Computed values

| Crystal | System | Method | Remark | Result |
|---|---|---|---|---|
| CoCp(CO)2/SiHCl₃/H₂ thermal ALD process for CoSi₂ on Co/Si-terminated CoSi₂(110) | doses: 10 Pa for 2 s then 100 Pa for 10 s then 100 Pa for 10 s, with 5 s purges | a mean-field microkinetic model on r2SCAN+rVV10//rev-vdW-DF2 (worse than guessing on published processes) | this model missed its lab check; the precursor already loosens a ligand as it lands; the model has no sink for the precursor's carbon, so any that stays limits growth; no growth of CoSi2; that may be false, as this functional puts deposition too far uphill | net Co atom uptake per ALD cycle at 100 °C 0.00 atoms/nm²; net Si atom uptake per ALD cycle at 100 °C 0.00 atoms/nm² |
| thermal Co ALD on Co(0001) with Co(tmeda)Cl₂ as the precursor and CH₃CH₂OH as the co-reactant | doses: 10 Pa for 2 s then 100 Pa for 10 s, with 5 s purges, tmeda: tetramethylethylenediamine | a mean-field microkinetic model on rev-vdW-DF2 (worse than guessing on published processes) | this model missed its lab check; may miss an oxide, with no Hubbard U; the model has no sink for the precursor's carbon, so any that stays limits growth; no growth of Co; that may be false, as this functional puts deposition too far uphill | net Co atom uptake per ALD cycle at 300 °C 0.00 atoms/nm²; net Co atom uptake per ALD cycle at 400 °C 0.00 atoms/nm² |